Relaxed structures from a DFT study of a free-standing 1.48 nm thick (0001) film of VSi2 (P6222); 7 atomic layers

They can include metastable forms, forms that only their symmetry keeps from distorting, and reference structures, such as a clean host or a free molecule. Many lattices were held, and may come from another functional.

A film (14 Si and 7 V atoms), relaxed in PBEsol:
21
Lattice="4.5326 0 0 2.2663 3.9254 0 0 0 27.6" pbc="T T F"
Si 3.385 0.69 7.428
Si 3.414 3.235 7.428
V 1.133 1.963 7.557
Si 1.107 0.634 9.575
V 3.399 1.963 9.609
Si 5.692 3.292 9.575
V 2.266 0 11.69
Si 4.541 1.282 11.694
Si 2.258 2.643 11.694
Si 3.422 0.641 13.8
V 1.133 1.963 13.8
Si 3.377 3.284 13.8
Si 1.106 0.648 15.906
V 3.399 1.963 15.91
Si 5.693 3.277 15.906
V 2.266 0 17.991
Si 4.528 1.275 18.025
Si 2.271 2.65 18.025
V 1.133 1.963 20.043
Si 3.361 0.648 20.172
Si 3.438 3.277 20.172

A film (14 Si and 7 V atoms), relaxed in r2SCAN:
21
Lattice="4.5326 0 0 2.2663 3.9254 0 0 0 27.6" pbc="T T F"
Si 3.383 0.69 7.423
Si 3.416 3.236 7.423
V 1.133 1.963 7.553
Si 1.101 0.631 9.572
V 3.399 1.963 9.609
Si 5.698 3.294 9.572
V 2.266 0 11.689
Si 4.542 1.277 11.694
Si 2.257 2.649 11.694
Si 3.427 0.638 13.8
V 1.133 1.963 13.8
Si 3.372 3.287 13.8
Si 1.101 0.646 15.906
V 3.399 1.963 15.911
Si 5.698 3.279 15.906
V 2.266 0 17.991
Si 4.529 1.269 18.028
Si 2.27 2.656 18.028
V 1.133 1.963 20.047
Si 3.36 0.651 20.177
Si 3.439 3.274 20.177

A film (14 Si and 7 V atoms, net moment 4.2 μB), relaxed in r2SCAN:
21
Lattice="4.5326 0 0 2.2663 3.9254 0 0 0 27.6" pbc="T T F"
Si 3.391 0.688 7.423
Si 3.408 3.237 7.423
V 1.133 1.963 7.506
Si 1.107 0.63 9.569
V 3.399 1.963 9.586
Si 5.692 3.295 9.569
V 2.266 0 11.687
Si 4.537 1.277 11.689
Si 2.262 2.648 11.689
Si 3.425 0.639 13.8
V 1.133 1.963 13.8
Si 3.374 3.286 13.8
Si 1.104 0.643 15.911
V 3.399 1.963 15.913
Si 5.695 3.283 15.911
V 2.266 0 18.014
Si 4.525 1.274 18.031
Si 2.274 2.651 18.031
V 1.133 1.963 20.094
Si 3.366 0.645 20.177
Si 3.433 3.281 20.177
